DFT results

## CsO4I (F-43m)
PBEsol results
Poisson's ratio (Hill average): 0.320
longitudinal speed of sound in a polycrystal: 2.048 km/s
transverse speed of sound in a polycrystal: 1.053 km/s
elastic Debye temperature: 120.2 K

## cubic Hf3VC4 (Pm-3m, no. 221)
PBEsol results
Poisson's ratio (Hill average): 0.205
longitudinal speed of sound in a polycrystal: 6.684 km/s
transverse speed of sound in a polycrystal: 4.070 km/s
elastic Debye temperature: 593.6 K

## monoclinic Gd3RbTl2S6 (C2/m, no. 12)
PBEsol results
Poisson's ratio (Hill average): 0.258
longitudinal speed of sound in a polycrystal: 3.705 km/s
transverse speed of sound in a polycrystal: 2.116 km/s
elastic Debye temperature: 236.3 K

## ZrFeRhGa (F-43m)
HSEsol results
Poisson's ratio (Hill average): 0.254
longitudinal speed of sound in a polycrystal: 6.304 km/s
transverse speed of sound in a polycrystal: 3.623 km/s
elastic Debye temperature: 495.3 K

## cubic In4LaY (F-43m, no. 216)
HSE06 results
Poisson's ratio (Hill average): 0.284
longitudinal speed of sound in a polycrystal: 3.786 km/s
transverse speed of sound in a polycrystal: 2.080 km/s
elastic Debye temperature: 232.2 K

## cubic Hf4CB3 (Pm-3m, no. 221)
PBEsol results
Poisson's ratio (Hill average): 0.250
longitudinal speed of sound in a polycrystal: 5.430 km/s
transverse speed of sound in a polycrystal: 3.136 km/s
elastic Debye temperature: 437.8 K

## B3 MgSe, at 1 GPa
PBEsol results
Poisson's ratio (Hill average): 0.373
longitudinal speed of sound in a polycrystal: 4.624 km/s
transverse speed of sound in a polycrystal: 2.082 km/s
elastic Debye temperature: 237.1 K

## cubic V3Zn (Pm-3n, no. 223)
PBEsol results
Poisson's ratio (Hill average): 0.394
longitudinal speed of sound in a polycrystal: 5.828 km/s
transverse speed of sound in a polycrystal: 2.433 km/s
elastic Debye temperature: 348.6 K